Calculated properties

Within DFT (PBEsol), a Pd dopant on a Pt site (site 3 of 4) in Fe2CoPt3 (#123) (16.7% Pd-doped) is found to have a unit cell dimension a of 2.669 Å, a c lattice constant of 22.25 Å, a doped-site bond distance d_avg, averaged over the 12 nearest neighbours of 2.647 Å and a relative change in mean atomic volume of -0.239 %. In substituting for Sn in a sheet of SnO2 (1 in 12) was studied in DFT (LDA), where its total magnetization of the cell equals 1 μ_B and its maximum local spin moment equals 0.110 μ_B. Within DFT (PBEsol), AgBSe2 (#122) is found to have an E_f of -0.1 eV per atom. Within hybrid DFT (HSE06), a sheet of MoTlOI4 (C2) (3 layers) (remark: not the ground state) is found to have a calculated E_gap of 1.0 eV. The (010) surface of Ta2Rh3 (Fdd2) (13.1 Å film) was studied in DFT (LDA) (remark: doubtful: it includes the strain energy of another functional's geometry), where its surface energy σ equals 3.4 J/m². Within DFT (PBEsol), SrMg2Au4Al (#166) is found to have an electronic DOS in a window of about ±0.4 eV centered on the Fermi energy of 0.350 states/eV per atom. Within MACE-MPA-0 (machine-learned potential), a N dopant on a P site (site 7 of 7) in ordered In0.625Al0.375P0.875Sb0.125 (#6) (sublattice concentration 1/14) is found to have a ΔE_sub of 1.2 eV. Pd4NiCuSn2 (#47) was studied in r²SCAN+SOC, where its electronic DOS in a window of about ±0.4 eV centered on the Fermi energy equals 0.384 states/eV per atom. Co2WSi3 (P-4m2) was studied in CAM-B3LYP, where its calculated width of the largest electronic gap close to E_F equals 2.961 eV and its calculated energy separation between the highest filled and lowest empty states equals 2.961 eV. Within SG4, a (101) film of Th2Ge (about 12 Å thick, with Ga for the outermost Ge) is found to have an E_vac − E_F of 3.0 eV. Within DFT (r2SCAN), an In dopant on a Sn site (site 2 of 2) in CuGaSn2O6 (#146) (sublattice concentration 1/8) is found to have a unit cell dimension a of 5.308 Å, a c lattice constant of 13.88 Å, a doped-site bond distance d_avg, averaged over the 6 nearest neighbours of 2.176 Å and a relative change in mean atomic volume of -0.051 %. Cd2Si2PAs3 (C2) was studied in DFT (PBEsol), where its K_0 equals 72 GPa. RbCrI3 (C2/m) was studied in DFT (r2SCAN), where its maximum local spin moment equals 3.846 μ_B. Within DFT (r2SCAN), a Co dopant on a Si site in Ir2Si (#62) (sublattice concentration 1/8) is found to have an electronic DOS in a window of about ±0.4 eV centered on the Fermi energy of 0.516 states/eV per atom, a spin polarization near the Fermi level of -5.02 %, a total magnetization of the cell of 3.218 μ_B and a maximum local spin moment of 2.187 μ_B. The (11-20) surface of SrLaAsS (R3m) (6.5 Å film) was studied in SCAN+rVV10, where its ionisation energy equals 3.6 eV. Within r²SCAN+D3(BJ)-ATM, a Zn dopant on a Pd site (next to 4 Pd and 8 Pt) in IrPt4Pd3 (#12) (sublattice concentration 1/12) is found to have an electronic DOS in a window of about ±0.4 eV centered on the Fermi energy of 1.276 states/eV per atom. A neutral O vacancy (site 8 of 10) in TaNbV2O10 (P1) (28-atom cell, from the pure elements) was studied in hybrid DFT (HSE06), where its defect formation enthalpy ΔH_f equals 0.7 eV. The neutral Cu vacancy (site 2 of 3) in YZr2Cu9 (#166) (36-atom supercell, referenced to the pure elements) was studied in SevenNet-0 (machine-learned potential), where its defect formation enthalpy ΔH_f equals 0.6 eV. The (11-20) surface of CaTaN2 (R-3m) (9.4 Å film) was studied in hybrid DFT (HSE06) (remark: doubtful: it includes the strain energy of another functional's geometry), where its surface energy σ equals 1.8 J/m². Within rVV10, a sheet of P2S3 (Pmn21) (3 layers) is found to have an ionisation energy of 6.1 eV. Within DFT (r2SCAN), AgInSTe (0 1 0) (#9) (13.0 Å thick) is found to have a CBM depth below vacuum of 4.4 eV. Within hybrid DFT (HSE06), a neutral Sn-on-Zn antisite in ZnGa2SnO6 (P-3m1) (40-atom cell, from the pure elements) (remark: doubtful: it includes the strain energy of another functional's geometry) is found to have a defect formation enthalpy ΔH_f of 0.5 eV. Au2Zn2Al (#36) was studied in DFT (r2SCAN), where its K_0 equals 96 GPa. Ca4H2F2BrCl3 (#42) was studied in HSE06+D3(BJ), where its cell volume per atom equals 17 A^3/atom.